Crystal	Symmetry	Case	Method	Remark	Result
SnSi₂Ge₃	#156	-	DFT-PBEsol	-	frequency of the lowest Γ-point optical mode (negative values denote imaginary frequencies) 50.67 1/cm
HgSn₃ (0001) surface	#194	11.0 Å thick	DFT-PBEsol	doubtful	density of states N(E) averaged over approximately EF ± 0.2 eV 0.453 states/eV per atom